Computed values

| Compound | System | Functional | Remark | Result |
|---|---|---|---|---|
| PbSnSeTe monolayer of the SnS structure type whose top side carries Sn and Se and whose bottom side carries Pb and Te | optimized from a polar starting geometry | DFT (PBEsol) | not checked against measurements | valence band maximum relative to the vacuum above -4.528 eV; conduction band minimum relative to the vacuum above -3.614 eV |
| one-layer AlGaS$_{2}$Se sheet isostructural with α-In$_{2}$Se$_{3}$, atomic layers S-Al-Se-Ga-S counted from the bottom | initialized polar with the tetrahedrally coordinated metal underneath the octahedrally coordinated one, then relaxed | PBEsol with spin-orbit coupling | not checked against measurements; another form is lower than the polar one | valence band maximum relative to the vacuum above (at Γ) -5.996 eV; conduction band minimum relative to the vacuum above (at M) -5.211 eV |
| PtSSe-on-ZrS$_{2}$ bilayer, AbC BcA stacked, with the PtSSe layer ordered S-Pt-Se upward | site letters run upward, cations lowercase and anions uppercase, layers constrained to equal in-plane lattice constants | optB86b-vdW | not checked against measurements | valence band maximum relative to the vacuum above -5.553 eV; conduction band minimum relative to the vacuum above -4.762 eV |
| a bilayer of PtSSe (S-Pt-Se from the bottom) on HfS2 in AbC BcA stacking | sites lettered from the bottom, anions in capitals, strained to a common lattice | HSE06 on r²SCAN+rVV10 geometries | not checked against measurements | valence band maximum relative to the vacuum above (at 0.24 of the way from Γ to K) -5.991 eV; share of the valence band maximum on layer 1 from the bottom 20 %; share of the valence band maximum on layer 2 from the bottom 80 %; conduction band minimum relative to the vacuum above (at M) -4.209 eV; share of the conduction band minimum on layer 1 from the bottom 100 %; share of the conduction band minimum on layer 2 from the bottom 0.00 % |
| monolayer of GaInS$_{3}$ adopting the α-In$_{2}$Se$_{3}$ structure, layer sequence S–In–S–Ga–S from top to bottom | top-tetrahedral reversed form strained to the lattice of the bottom-tetrahedral polar form | r²SCAN+rVV10 | not checked against measurements | valence band maximum relative to the vacuum above (at 0.36 of the way from Γ to M) -5.973 eV; conduction band minimum relative to the vacuum above (at Γ) -3.933 eV |
| bilayer of GaSe-type GaInS2 (S-Ga-In-S from the bottom) on SnSe2 in AbC AbbA stacking | site letters run upward, cations lowercase and anions uppercase, layers constrained to equal in-plane lattice constants | rev-vdW-DF2 | not checked against measurements | valence band maximum relative to the vacuum above -6.274 eV; conduction band minimum relative to the vacuum above -5.630 eV |
| AbC AbC-stacked parallel bilayer of CdI$_{2}$-structured ZnCl$_{2}$ on HfS$_{2}$ | site letters run upward, cations lowercase and anions uppercase, layers constrained to equal in-plane lattice constants | DFT (LDA) | not checked against measurements | valence band maximum relative to the vacuum above -6.193 eV; conduction band minimum relative to the vacuum above -5.391 eV |
| parallel heterobilayer of MgBr$_{2}$ on ZrSe$_{2}$ with AbC AbC stacking | site letters run upward, cations lowercase and anions uppercase, layers constrained to equal in-plane lattice constants | r²SCAN+rVV10 | not checked against measurements | valence band maximum relative to the vacuum above (at Γ) -5.908 eV; share of the valence band maximum on layer 1 from the bottom 100 %; share of the valence band maximum on layer 2 from the bottom 0.00 %; conduction band minimum relative to the vacuum above (at M) -5.035 eV; share of the conduction band minimum on layer 1 from the bottom 100 %; share of the conduction band minimum on layer 2 from the bottom 0.00 % |